First-principles data

PBEsol predicts that InGaSb2 [P3m1] (+1.5% shear strain between [11-20] and [1-100]) has a lowest optical-branch frequency at the BZ center (negative for an imaginary mode) of 29.17 cm^-1.

r2SCAN gives half-Heusler ScAuSn [F-43m] (+3% uniaxial strain along [001]) a lowest optical-branch frequency at the BZ center (negative for an imaginary mode) of 145.2 cm^-1.